First-principles data

transition-state theory on r2SCAN+rVV10 run on densified a-SiO₂, one H2O molecule, at one cell's limiting aperture, a ring window of 6 Si and 6 O atoms, centered 2.13 Å from the closest atom of the undeformed glass, nearest contact H–O 1.92 Å (remark: not checked against measurements; the glass is a bond-switching model; uncertain by an order of magnitude or more; a real film may be far more permeable) finished: log_10 of the 200 °C dilute-gas permeability through that cell, expressed in mol s⁻¹ m⁻¹ Pa⁻¹ = -29.1, log_10 of the 400 °C dilute-gas permeability through that cell, expressed in mol s⁻¹ m⁻¹ Pa⁻¹ = -25.2, log_10 of the 900 °C dilute-gas permeability through that cell, expressed in mol s⁻¹ m⁻¹ Pa⁻¹ = -21.0